First-principles data

1. ZrTi2N [Cmmm], neutral Ti vacancy, 36-atom cell: DFT (LDA) N(E) within ~0.4 eV of E_F 0.763 states/eV per atom
2. GeSi11C2 [Cm], neutral Si vacancy (site 11 of 11), 28-atom cell: MS-PBEl N(E) within ~0.4 eV of E_F 0.121 states/eV per atom
3. Ba3Cu4P4 [P-3m1, no. 164]: vdW-DF3-opt2 N(E) within ~0.4 eV of E_F 0.442 states/eV per atom
4. HfTe3 [P-1]: SG4 N(E) within ~0.4 eV of E_F 0.359 states/eV per atom
5. GeSiCSn [Cm], Ga substituting for Si (site 3 of 3), 8.33% Ga: DFT-r2SCAN N(E) within ~0.4 eV of E_F 0.092 states/eV per atom
6. Zr2PtNiGe4 [Pm, no. 6]: DFT-PBEsol N(E) within ~0.4 eV of E_F 0.463 states/eV per atom
7. Ni3Pt5Pd6Al2 [C2]: DFT-PBEsol (remark: doubtful) N(E) within ~0.4 eV of E_F 1.083 states/eV per atom
8. ZrTi2PdSi4 [Pm, no. 6], Ge_Si (next to 2 Pd, 2 Si and 4 Ti), 12.5% Ge doping: LAK N(E) within ~0.4 eV of E_F 0.444 states/eV per atom
9. La4Ni3Sb8 [P-4m2, no. 115], v_Ni× (site 2 of 3), supercell of 30 atoms: r2SCAN+rVV10 (remark: doubtful) N(E) within ~0.4 eV of E_F 0.562 states/eV per atom
10. La5ZnPb3 [P63/mcm, no. 193], Pb_Zn×, supercell of 36 atoms: DFT-HSE06 N(E) within ~0.4 eV of E_F 0.784 states/eV per atom
11. Cr3N2 [C2/m, no. 12]: DFT-r2SCAN N(E) within ~0.4 eV of E_F 0.785 states/eV per atom
12. Zr3AlC2 MAX phase [P63/mmc], Hf substituting for Zr (3-fold site), 1 in 24: HISS N(E) within ~0.4 eV of E_F 0.205 states/eV per atom